First-principles data

Crystal  Symmetry  System  Functional  Remark  Isotropic ¹⁷⁷Hf hyperfine coupling a [MHz]  Axial ¹⁷⁷Hf hyperfine coupling b (A∥ = a + 2b) [MHz]
polar orthorhombic HfO<sub>2</sub>  Pca2<sub>1</sub>  O vacancy, charge +1, spin 1/2, on the O site with 3 Hf at a mean 2.10 Å, about C1 symmetry, nucleus: Hf with 7 O at 2.04 to 2.26 Å, 6.47 Å from the atom with the most spin  HSE06  hardly checked against measurements for such a metal; the electron may be partly the host's own; the orbital term is left out, and may be large; the isotropic part lacks core polarization  15.3  0.49
HfZrO<sub>4</sub>  Pc  C substitutional on O, polar orthorhombic phase, Hf and Zr in alternate (001) planes, charge +3, spin 1/2, on the O site with 2 Hf and 2 Zr at a mean 2.19 Å, about C1 symmetry, nucleus: Hf with 6 O at 2.03 to 2.29 Å and 1 C at 2.26 Å, 2.26 Å from the atom with the most spin  DD-PBE0 on HSE06 geometries  the isotropic part lacks core polarization  40.9  10.7